* Ca6S5Se (space group C2/m), -3% uniaxial strain along [100], other dimensions held: DFT-LDA theoretical energy gap 1.9 eV
* PtSn2S3Se3 (space group Cm, No. 8): optB88-vdW orientationally averaged effective hole mass (harmonic average) 0.631 m₀
* D019 InTi3: HSE03 mean density of states in a window of roughly ±0.2 eV centred on E_F 0.611 states/eV per atom
* HfZrCN (space group I-4m2, No. 119): MACE-MPA-0 (machine-learned potential) G_VRH 187.6 GPa, VRH Young's modulus 460.0 GPa, C11 568.7 GPa, C12 142.0 GPa, C13 137.1 GPa, C33 546.9 GPa
* MgCd3S4 (space group C2/m): DFT (PBEsol) heat of formation -0.8 eV per atom
* TlSiTe3 (space group C2/m): r²SCAN+SOC mean density of states in a window of roughly ±0.2 eV centred on E_F 0.297 states/eV per atom
* magnesium molybdenum arsenide Mg3MoAs4 (space group Pmn2_1, No. 31): DFT (PBEsol) frequency of the lowest Γ-point optical mode (negative values denote imaginary frequencies) 24.80 cm-1
* Mn2FeCoNi8 intermetallic (space group Fmmm, No. 69): MEAM (force field) (remark: not the ground state) V/N 11 Å^3/atom
* SrCsH2F (space group P4/mmm, No. 123), +1% biaxial strain in the (001) plane: DFT (PBEsol) (remark: without LO-TO splitting) maximum zone-center phonon frequency (no LO-TO splitting) 1013 cm-1
* strontium manganese antimonide SrMn2Sb2 (space group P-3m1, No. 164), +1% biaxial strain in the (0001) plane: HISS (remark: not the ground state; doubtful: it relaxed to a cell whose proportions differ from the given one's by over 8%) maximum atom-resolved spin moment 4.757 μ_B, E_strained − E_unstrained 1.903 meV per atom, mean in-plane stress (negative in compression) 0.990 GPa
* CoPt2Ni intermetallic (space group P4/mmm, No. 123): r2SCAN meta-GGA total magnetic moment per atom 1.0 μ_B/atom
* MnGa (space group P213): r²SCAN+rVV10 total magnetic moment per atom 1.6 μ_B/atom
* SnSiO4 (space group Cmmm), at 15 GPa: GW (G0W0@HSE06) theoretical energy gap 5.9 eV
* Al2InNAs2 (space group P3m1, No. 156): vdW-DF3-opt2 V/N 20 Å^3/atom
* Pt2GeSi (space group Fm-3m), on the lattice of Ru2GeSi: WC mean density of states in a window of roughly ±0.2 eV centred on E_F 0.308 states/eV per atom, average v_F 10.05 10⁵ m/s
* lithium lanthanum sulfide LiLaS2 (space group I4_1/amd, No. 141): DFT (PBEsol) C13 25.76 GPa, C33 44.09 GPa, C44 20.12 GPa, Voigt-Reuss-Hill Poisson ratio ν_VRH 0.289, longitudinal acoustic velocity (polycrystalline average) 4.526 km s⁻¹, polycrystalline transverse sound velocity 2.466 km s⁻¹
* PbCs2Cl3I (space group I4mm, No. 107): DFT-LDA (remark: doubtful: it includes the strain energy of another functional's geometry) heat of formation -1.7 eV per atom
* ScPtPd2 (space group P4/mmm): r2SCAN meta-GGA frequency of the lowest Γ-point optical mode (negative values denote imaginary frequencies) 124.2 cm-1
* ordered Cs0.5Na0.5MgAs (space group P4mm, No. 99): DFT (PBEsol) V/N 28 Å^3/atom
* rubidium iridium sulfide RbIrS2 (space group R-3m, No. 166): DFT (PBEsol) theoretical energy gap 1.1 eV
* barium bismuth niobium oxide Ba2BiNbO6 (space group R-3, No. 148), +2% biaxial strain in the (0001) plane: DFT (PBEsol) V/N 16 Å^3/atom
* Mg2CdZnO4 (space group Amm2): r²SCAN+rVV10 V/N 13 Å^3/atom
* zirconium tantalum titanium silicide ZrTaTi2Si4 (space group Pm, No. 6): PET-OMAD-S (machine-learned potential) V/N 15 Å^3/atom
* ordered Mg0.5Hg0.25Zn0.25Te (space group Pmm2, No. 25), +0.8% biaxial strain in the (100) plane: r²SCAN+D3(BJ) frequency of the lowest Γ-point optical mode (negative values denote imaginary frequencies) 25.63 cm-1, mean electronic dielectric constant ε_∞ 7.048, mean long-wavelength refractive index 2.655